an unsupported (100) nanosheet comprising 6 cationic layers of c-HfO2 (Fm-3m) (with 2 H2O taken up on each face per 25 Å² cell) was studied in r2SCAN+rVV10 (remark: not checked against measurements; the film left that phase as it relaxed, and what it became depends on the search; sensitive to the arrangement of H), where its mean d(M–O_2c) on the lower-E_vac face equals 2.01 Å, its average Bader charge Q_B of oxygen with 2 neighbouring cations at the face where the vacuum level is lower equals -1.26 e, its mean d(M–O_3c) on the lower-E_vac face equals 2.12 Å, its average Bader charge Q_B of oxygen with 3 neighbouring cations at the face where the vacuum level is lower equals -1.33 e, its ⟨d(OH–cation)⟩ for OH shared by 2 cations (lower-vacuum-level surface) equals 2.19 Å and its mean QTAIM charge of OH bonded to 2 cations at the surface with the lower vacuum energy level equals -0.70 e. a free-standing (100) film of 8 cation layers cut from tetragonal (P42/nmc) Hf0.5Zr0.5O2 (indexed on a 3.6 × 3.6 × 5.2 Å cell, Hf and Zr in alternate planes, bare) was studied in r2SCAN+rVV10 (remark: not checked against measurements; it may have no barrier to the lower form; only metastable), where its avg. bond length of surface O (CN = 2) equals 2.05 Å and its average q_Bader of surface O bound to 2 cations equals -1.25 e.